First-principles data

Within GGA-PBEsol, the Co₉NbTa₂(0001) surface (space group R3̄m) (d_slab = 6.2 Å) is found to have a net spin moment of 0.57 μB per atom. the lithium ozonide(010) surface (space group Imm2) (d_slab = 7.5 Å) was studied in HISS (remark: doubtful: it includes the strain energy of another functional's geometry), where its surface energy γ equals 0.45 J/m². The point defect Sn_Ge⁰ in GeSi₂Sn₃ (space group Cm) (supercell size: 36 atoms, reference: pure elements) was studied in r²SCAN, where its ΔEf equals 0.07 eV. ordered In₀.₁Ga₀.₅Al₀.₄P₀.₆Sb₀.₄ (space group Cm) was studied in SG4, where its volume per atom equals 23.9 A^3/atom. Within r²SCAN+rVV10+SOC, Te substituting for As (site 1 of 3) in In2Ga4As5Sb (space group C2) (1 in 10) (remark: doubtful: it includes the strain energy of another functional's geometry) is found to have a substitution energy of 0.76 eV. Within r²SCANh, Cs2GeBr6 (space group Fm-3m) is found to have a calculated largest eigenvalue gap in the neighborhood of the Fermi level of 2.932 eV and a calculated highest occupied to lowest unoccupied eigenvalue gap of 1.856 eV. Lu at the Sb position in rhombohedral Sb<sub>2</sub>Te<sub>3</sub> (space group R-3m) (site fraction 1/14) was studied in PBEsol+D3(BJ) (remark: doubtful: it includes the strain energy of another functional's geometry), where its substitution energy equals -2.58 eV. Within WC, La substituting for Ti in B2 TiRu (space group Pm-3m) (25% La) is found to have a density of states within about 0.4 eV of the Fermi energy of 0.575 states/eV per atom. Within optB88-vdW, Bi substituting for Sc (next to 1 C, 1 N and 4 O) in Sc4CNO2 (space group I4/mmm) (1 in 16) is found to have a density of states within about 0.4 eV of the Fermi energy of 0.251 states/eV per atom. the RuTiV₂(110) surface (space group F4̄3m) (d_slab = 10.6 Å) was studied in vdW-DF-cx, where its density of states within about 0.2 eV of the Fermi energy equals 1.210 states/eV per atom. Within rVV10, RhPtAl2 (space group P4/mmm) is found to have a density of states within about 0.4 eV of the Fermi energy of 0.340 states/eV per atom. Within PBEsol+DMFT, CoNi4Al3 (space group Cmmm) is found to have a highest long-lived on-site d-electron moment in the paramagnetic (PM) phase of 0.467 μ_B, a max. instantaneous d moment of 1.450 μ_B and a mass enhancement m*/m of 1.606. Within r²SCAN, the point defect Na_Sr in tetragonal perovskite strontium hafnate (substitution level 1/6) is found to have a total spin magnetic moment of the cell of 1 μ_B and a maximum local spin moment of 0.096 μ_B. the AlAs₂Zr₆(101̄0) surface (space group P6̄2m) (d_slab = 19.0 Å) was studied in HISS, where its work function Φ equals 3.30 eV. Na substituting for Ba (12-fold site) in Ba3SrNb2O9 (space group P-3m1) (1 in 9) was studied in GGA-PBEsol (remark: doubtful: the cell's symmetry or starting geometry may have kept it from a lower structure), where its substitution energy equals 5.04 eV. Within GGA-PBEsol, the point defect V_Sc⁰ (next to 4 Sc and 8 Y) in Sc₃Y₅ (space group P4mm) (Y-rich limit, 32-atom supercell) is found to have a ΔEf of 1.92 eV. A sheet of Mo₂SSe₅W (space group Cm) (1-layer) was studied in rev-vdW-DF2, where its E_f equals -0.63 eV per atom. Ag4GeSb3Te8 (space group R-3m) was studied in LDA, where its B0 equals 67 GPa. Within GGA-PBEsol, the point defect Al_Ga (next to 6 Ga, 3 Nb and 3 V) in C₂Ga₂Nb₃V (space group P3m1) (substitution level 1/8) is found to have a substitution energy of 0.15 eV. Within r²SCAN, the point defect V_In⁰ (site 2 of 3) in ordered Sc₀.₂In₀.₆Ga₀.₂N (space group R3m) (supercell size: 30 atoms, reference: pure elements) is found to have a ΔEf of 6.26 eV. Within GGA-PBEsol, lacunar spinel GaS₈Ti₄ is found to have a volume per atom of 18.3 A^3/atom. AgPdSr (space group Imma) was studied in HSE12, where its calculated E_gap equals 0.00 eV. the GaSb₂Ti₅(101) surface (space group I4/mcm) (d_slab = 4.6 Å) was studied in HSE (remark: doubtful: it includes the strain energy of another functional's geometry), where its surface energy γ equals 1.60 J/m². Within HSE, the point defect V_Fe⁰ in FeLaO₆SnSr (space group Pc) (supercell of 40 atoms) (remark: not the ground state) is found to have a mean radial shift ⟨Δr⟩ of the defect's first neighbours (negative if inward) of 0.142 Å and a greatest distance moved by any host atom of 0.296 Å.